Simulation summary

compound; space group; system; method; remark; result
RuO2 (ruthenium oxide); P4_2/mnm; Ar bound to the Ru vacancy, Ar coordinated by 6 O; PBEsol on rescaled r2SCAN geometries; "not checked against measurements; run without spin, though r2SCAN would give the crystal moments; the small cell strains the interstitial, raising its energy"; "binding energy of interstitial argon to the vacancy excluding ZPE (positive for attraction) 4.82 eV; zero-point-corrected vacancy binding energy E_bind of interstitial Ar (ZPE from r2SCAN, positive when binding is favorable) 4.82 eV"
uncovered (100) face of copper; -; C atom (bonded to H, 2 C and Ru, and to Cu of the surface) of intact adsorbed Ru(EtCp)2, θ = 0.99 nm⁻²; r2SCAN on r2SCAN+rVV10 geometries; partly dissociated, with a bond stretched by over 18%; "net Bader charge of the carbon atom in the ground state -0.17 e; Q_Bader of C (final state, incl. core-hole charge) -1.16 e; Bader electron gain ΔN of the adsorbate in response to core ionization (overestimates the transferred charge) 0.85"
Hf(NEtMe)4 adsorbed on Ge(100)-(2×1), with one Cl on each dimer atom; -; 0.39 intact molecules per nm²; r2SCAN+rVV10; "not checked against measurements; the gap nearly closes, so it's sensitive to the cell and method; at best metastable, as a reacted form is lower in r2SCAN+rVV10"; energy of adsorption, negative when adsorption is favorable -0.70 eV
amorphous indium gallium oxide with an atomic In:Ga ratio of 2:1; -; "O atom (bonded to 1 In and 2 Ga; 2.93 Å from the defect) at an O vacancy holding one H (charge +1; as H on metal; the missing O was bonded to 2 In and 2 Ga; nearest metals In at 1.9 Å, Ga at 2.0 Å, In at 2.1 Å, Ga at 2.9 Å and Ga at 3.6 Å)"; DFT (r2SCAN); "such values missed their lab check; a learned potential made the glass; includes a lasting rearrangement of the glass"; "C_Q(¹⁷O) 4.70 MHz; EFG asymmetry parameter η 0.89"
Bi at the Σ7 (321)[-111] symmetric tilt grain boundary in bcc Mo; -; one solute atom per 0.93 nm²; RPBE; only its sign in r2SCAN was checked against measurements; change in Griffith work of interfacial separation per solute atom (Rice-Wang, negative if embrittling), solute kept at the site where cleavage finds it -1.85 eV
the reaction CH3CH2CH2CH2* → CH3CH2CH2CH* + H* on Sc/Si-terminated ScSi(010) (axes c < a < b); -; -; rev-vdW-DF2; this method missed its lab check; forward activation barrier from the adsorbed reactant 1.68 eV
InGaZnO4 (R3m) containing 1.4×10²¹ cm⁻³ of Mn_In defects (11.1% of In sites); -; crystalline, Ga and Zn in distinct layers, ordered neutral dopants, lattice constants fixed at pristine r2SCAN values, SOC neglected; LAK on r2SCAN geometries; not checked against measurements; "fraction of the conduction band edge state on manganese 1.1 %; minority-spin CBM minus majority-spin CBM 0.011 eV"
HfSiO4 (hafnium(IV) silicate); I4_1/amd; Mn at an interstitial site; DFT (r2SCAN); -; "Bader charge on Mn for defect charge state q = +4 1.93 e; Bader charge on Mn for defect charge state q = +3 1.74 e; Bader charge on Mn for defect charge state q = +2 1.44 e; Bader charge on Mn for defect charge state q = +1 1.06 e; Bader charge on Mn for defect charge state q = 0 0.74 e; Bader charge on Mn for defect charge state q = -1 0.26 e"
bare InP(110); -; "surface P atom (bonded to 3 In, and to In of the adsorbate; 0.1 Å below the adsorbate-free surface's top heavy atom; one of 2 alike) beside the adsorbed product of the step InMe3 → InMe2* + Me*, coverage 0.68 per nm²"; PBEsol ΔSCF on r2SCAN+rVV10 geometries; "its lab check passed, but had no case like this; the product may have lower forms"; "EB(P 2p3/2) (adsorbate-free surface E_vac = 0, calibrated to one experimental line) 133.47 eV; EB(P 2p3/2) − EB(substrate P 2p3/2) -0.04 eV"
SiC (carborundum); P6_3mc; Ni interstitial at the Si core of the vacancy-type Frank partial, 4H polytype, b = 1/4[0001], u = ⟨11-20⟩, stacking-fault plane (0001), lowest-energy core model found, linear defect density 1 per 12.3 Å; HSE06 on r2SCAN geometries; "the same calculation in r2SCAN missed its lab check in Si; the clean core has a lower form, which was corrected for; the core shifts or is rebuilt, so it depends on the defects' spacing"; "dislocation binding energy with the Fermi level at the middle of the band gap, positive if attractive, defect charge 0 in the bulk and +1 at the dislocation core 2.41 eV; binding energy to the dislocation in charge state +1 (positive = attractive) 3.27 eV; binding energy to the dislocation in charge state 0 (positive = attractive) 2.35 eV"
amorphous InGaZnO_x (In/Ga/Zn molar ratio 1/1/4); -; "In atom (neighbours O at 2.06, 2.08 and 2.08 Å; nearest metal Zn at 3.07 Å; 1.89 Å from the defect) with the most spin in its sphere at an O vacancy with one H 3.6 Å away (charge 0; as H on metal; the missing O was bonded to 2 In and 2 Zn; the metals nearest to the vacant site are In at 1.9 Å, In at 2.2 Å, Zn at 2.3 Å, Zn at 2.5 Å and In at 3.5 Å)"; DFT (r2SCAN); "not checked against measurements; a learned potential made the glass; it may ionize in a larger cell; this method's Ga and In couplings were 30 to 70% too small in two measured radicals; the isotropic part lacks core polarization; this form is never the stable one in HSE06"; "isotropic hyperfine interaction with the indium-115 nucleus 2350 MHz; principal value of A(¹¹⁵In) with the smallest magnitude 2270 MHz; intermediate-magnitude principal value of the ¹¹⁵In hyperfine tensor 2277 MHz; principal hyperfine parameter Aii of ¹¹⁵In (largest in magnitude) 2504 MHz"
hydrogenated amorphous SiCN with 21 atomic percent hydrogen (simulated as Si46N32C26H28); -; reaction Si-C + HCl → Si-Cl + H-C of one molecule with one Si-C bond, for a single site chosen for its low-energy transition state, bond length 1.94 Å, the Si under attack bound to 2 N and 2 C and the departing C to 4 Si, Si–C–Si angles to the bond 85°, 91° and 134°; transition-state theory on r2SCAN+rVV10; "not checked against measurements; the glass is a bond-switching model; the highest of 2 saddles; a higher saddle may lie on the way; no tunnelling or back reaction"; "log10 of the pre-exponential factor in s⁻¹ at 25 °C, including the zero-point contribution 13.1; log10 of the pre-exponential factor in s⁻¹ at 400 °C, including the zero-point contribution 12.8; log10 of the pre-exponential factor in s⁻¹ at 900 °C, including the zero-point contribution 12.7"
Cl-terminated Si(100)-(2×1) (one Cl per dimer atom); -; one impact of a neutral 50 eV Ar atom, incident at 55° from the normal, on a line that passes 0.91 Å from Cl 1.9 Å above the top and 1.65 Å from Si 1.2 Å below the top, slab at 0 K, depths below the host's highest atom, negative above it; r2SCAN molecular dynamics; one trajectory, not a mean; "total kinetic energy of the slab atoms after 0.8 fs 0.00 eV; total kinetic energy of the slab atoms after 5 fs 0.00 eV; total kinetic energy of the slab atoms after 9.2 fs 0.00 eV; total kinetic energy of the slab atoms after 13.4 fs 0.00 eV; total kinetic energy of the slab atoms after 17.6 fs 0.00 eV; total kinetic energy of the slab atoms after 21.7 fs 0.00 eV"
gaseous carbon tetrachloride (CCl4); -; C atom (bonded to 4 Cl), isolated molecule; CCSD(T) with a fixed core hole on r2SCAN+rVV10 geometries; -; C 1s XPS peak shift in binding energy, referenced to C with 4 bonded H neighbours in CH4 vapour 5.53 eV
amorphous indium zinc oxide with an atomic In:Zn ratio of 2:1; -; "O atom (bonded to 3 In and 1 Zn; 3.14 Å from the defect) at interstitial H (charge +1; as a hydroxyl; nearest metals In at 2.6 Å, In at 2.7 Å, In at 3.0 Å, In at 3.1 Å and In at 3.1 Å)"; DFT (r2SCAN); "not checked against measurements; a learned potential made the glass; includes a lasting rearrangement of the glass; without the cell's charged background, about 0.2 eV higher per unit of positive charge; with the core hole its sign may differ"; "initial-state O 1s core-level binding energy shift relative to the O average in the defect-free film -0.23 eV; O 1s binding energy shift in the initial-state approximation, relative to the same atom without the defect 0.00 eV"
amorphous gallium zinc oxide with an atomic Ga:Zn ratio of 1:5; -; "Zn atom (bonded to 4 O; 2.31 Å from the defect) at interstitial H (charge -1; as a hydroxyl; nearest metals Zn at 2.2 Å, Zn at 2.3 Å, Zn at 2.3 Å, Zn at 2.4 Å and Zn at 2.5 Å)"; DFT (r2SCAN); "such values missed their lab check; a learned potential made the glass; it may ionize in a larger cell; metals trap two of the electrons, and in HSE06 such forms are almost never as stable as charge +1"; "zinc-67 quadrupolar coupling C_Q -20.5 MHz; EFG asymmetry parameter η 0.51"
tetragonal SrTiO3; I4/mcm; Zn on Ti's site, net spin 0 μB at charge 0 and 1 μB at charge -1; DD-r2SCAN; "one charge is never the lowest (negative U); one vibration describes it poorly; depends on the cell's size; may include a distortion of the host itself; such values missed their lab check"; "effective harmonic phonon energy of the q = 0 potential energy curve in the 0/-1 configuration coordinate diagram 59 meV; effective harmonic phonon energy of the q = -1 potential energy curve in the 0/-1 configuration coordinate diagram 27 meV"
a 3-atom Fe cluster on monolayer h-BN; -; lowest form found, unreacted with the surface; r2SCAN+rVV10; this method missed its lab check; "average adatom–adatom binding energy per atom of the cluster, isolated-adatom reference (positive = attractive) 1.35 eV; adatom detachment energy (one atom, final state an isolated adatom) 2.42 eV; formation energy per metal atom (reference: bulk metal) 3.15 eV; energy released per atom on forming the adsorbed cluster from free gas-phase atoms (positive if exothermic) 1.74 eV"
the aqueous cleavage of the Si-Si bond of SiH2(SiH3)-SiH3 (a cluster model of silicon) by F⁻; -; 6 further explicit waters, etchant at 1 mol/L, associative path; LC-ωPBE-D3(BJ)/SMD//B3LYP-D4; "this method missed its lab check; no saddle was found, so a constrained structure stands in for it"; "ΔG(TS2, Si–Si cleavage) vs. separated reactants at 25 °C 106.3 kJ/mol; TS3 free energy referenced to the free reactants (Si-O bond making, 25 °C) 116.4 kJ/mol"
ZnInGaO4 (IGZO); R3m; Mn atom occupying a Zn lattice site, ordered structure, charge state +3, 2 unpaired electrons, phonon-carrier scattering neglected, directionally averaged; PBEsol (partly with r2SCAN force constants) + T-matrix and Boltzmann transport; "the same calculation in r2SCAN missed its lab check on dopants that give free carriers; the defect's scattering is probably a little low; leaves out scattering by the defect's spin or reorientation; the real, disordered material conducts heat much less well"; "phononic thermal conductivity at 300 K with 1 × 10¹⁷ defects per cubic centimeter 22.7 W m⁻¹ K⁻¹; phonon thermal conductivity at 300 K and a defect density of 1 × 10¹⁸ cm⁻³ 22.6 W m⁻¹ K⁻¹; lattice thermal conductivity κl (300 K, 1e19 defects/cm³) 21.3 W m⁻¹ K⁻¹; lattice contribution to the thermal conductivity at 300 K with 1 × 10²⁰ defects per cm³ 15.9 W m⁻¹ K⁻¹; kL (300 K, defect conc. 1e21 cm⁻³) 8.74 W m⁻¹ K⁻¹"
gas-phase dissociative electron attachment e⁻ + TeCl(OSiMe3) → TeCl⁻ + OSiMe3; -; -; r2SCAN-D4//ωB97X-D3(BJ); not checked against measurements; thermochemical threshold Eth(0 K) 0.44 eV
W(110) with 0.9 F/nm² on the terrace; -; etch step *WOF + *F → WOF2(g) (the W is an adatom, and takes F from the terrace), surface unit cell of 1.13 nm²; transition-state theory on r2SCAN+rVV10; "not checked against measurements; a higher saddle may lie on the way; the products lie above the transition state"; "lg(k/s⁻¹) for passage over the barrier at 25 °C 3.1; lg(k/s⁻¹) for passage over the barrier at 250 °C 7.3; lg(k/s⁻¹) for passage over the barrier at 600 °C 9.5"
amorphous indium gallium oxide with an atomic In:Ga ratio of 3:1; -; "Ga atom (bonded to 4 O; 2.79 Å from the defect) at interstitial H (charge -1; as H on metal; nearest metals In at 1.8 Å, In at 1.9 Å, Ga at 2.8 Å, In at 3.1 Å and In at 3.4 Å)"; DFT (r2SCAN); "such values missed their lab check; a learned potential made the glass; usually not the lowest form at this charge"; "⁷¹Ga quadrupolar coupling constant C_Q 18.7 MHz; EFG asymmetry parameter η 0.26"
clean Pd(111) single-crystal surface; -; ordered monolayer of the amine C8H19N (R-NH2 → RNH2*, R = octyl), surface density 4.36 molecules per nm², 2 in each cell; BEEF-vdW on rev-vdW-DF2 geometries; "not checked against measurements; r2SCAN+rVV10's magnetism here may be an artefact"; "energy of reaction per attached molecule starting from the unfunctionalised substrate and the gas (negative if downhill) -0.94 eV; surface work function prior to functionalisation 5.47 eV"
α-In2Se3-type monolayer of Ga2SSe2 (Se-Ga-S-Ga-Se from the bottom); -; initialized polar with the tetrahedrally coordinated metal underneath the octahedrally coordinated one, then relaxed; DFT (PBEsol); not checked against measurements; "VB edge position relative to E_vac on the upper side -6.225 eV; conduction band minimum relative to the top vacuum level -4.837 eV"
amorphous InGaZnO_x (In/Ga/Zn molar ratio 4/1/1); -; "O atom (bonded to 1 In, 1 Ga and 1 Zn; to 1 In, 1 Ga and 2 Zn without the defect; 3.44 Å from the defect) at interstitial H (charge -1; as H on metal; nearest metals Zn at 1.6 Å, In at 2.4 Å, Ga at 2.9 Å, In at 3.0 Å and In at 3.0 Å)"; HSE06 on r2SCAN geometries; "such values missed their lab check; a learned potential made the glass; usually not the lowest form at this charge"; C_Q(¹⁷O) 4.21 MHz
surface-hydroxylated m-ZrO2(-111) (4.5 OH_br/nm²); -; "N atom (in C7H12HfNO; bonded to 2 C and Hf, and to Zr of the surface) of the adsorbed product of the step O-Hf(C5H5)(NMe2)2* + H2O → O-Hf(C5H5)(NMe2)(OH)* + HNMe2 (earlier: HfCp(NMe2)3 binds at O-H and loses NMe2 as HNMe2), θ = 0.75 nm⁻²"; HSE06 ΔSCF on r2SCAN+rVV10 geometries; "not checked against measurements; the product may have lower forms"; nitrogen 1s core-electron binding-energy shift relative to N bonded to 2 C and Hf in gaseous HfCp(NMe2)3, averaged over 3 such atoms 0.11 eV
SiH3SiH2 adsorbed on Ru/Si-terminated CsCl-type RuSi(110) precovered with 16.5 Ru per nm²; -; 0.97 nm² surface supercell; RPBE//rev-vdW-DF2; "the same calculation in rev-vdW-DF2 missed its lab check on clean surfaces; the program warned about an electronic state; an adsorbed state may be short-lived"; formation energy ΔEf with respect to gaseous SiH4 and H2 -1.55 eV
corundum (aluminium oxide); -; pair made of a Zr atom occupying an Al lattice site and a Ge atom occupying an Al lattice site, charge +1, spin 1/2, about C3 symmetry, nucleus: Ge with 3 O at 1.82 Å, part of the defect and with the most spin; PBEsol on HSE06 geometries; this charge is never the stable one; "⁷³Ge quadrupolar coupling constant 11.1 MHz; integrated spin magnetization in the atom's Voronoi volume 0.340 electrons"
the aqueous cleavage of the Sc-N bond of ScCl2(H2O)-NHSc(OH)2(H2O) (a cluster model of ScN) by HF2⁻; -; 3 further explicit waters, etchant at 1 mol/L, a path on which the metal first binds the new group; r2SCAN-D4/SMD//B3LYP-D4; "this method missed its lab check; no saddle was found, so a constrained structure stands in for it; includes the metal's uptake of water; the metal may hold too few waters; forms with a further bridge, which can be much lower, were left out"; Gibbs energy ΔG at 25 °C of transition state 3 (scandium–nitrogen bond cleavage accompanied by hydrogen transfer) referenced to infinitely separated reactants -108.5 kJ/mol
BiSbTe3; P2/m; Pd atom occupying a Sb lattice site, atomically ordered alloy; r2SCAN+rVV10; the spin is unsure; "no. of unpaired electrons for defect charge 0 1; no. of unpaired electrons for defect charge -1 0.0; no. of unpaired electrons for defect charge -3 0.0; Pd local moment for q = 0 (PAW sphere) 0.25 μB"
clean NiSi(010) (Pnma setting, b the shortest axis); -; "W atom (in Cl4W; bonded to 4 Cl, and to Si and Ni of the surface) of reacted WCl5 (split into Cl4W (on Ni and Si) and Cl (on Si)), θ = 0.89 nm⁻²"; RPBE ΔSCF on r2SCAN+rVV10 geometries; "not checked against measurements; the thin slab distorts; the surface is metastable, as it has a lower form; other products may be lower; about the mean of a spin-split line; less sure for a transition metal in a compound"; W 4f7/2 BE shift from W with 6 bonded F neighbors in WF6 vapor (WF of the adsorbate-free surface added) -8.76 eV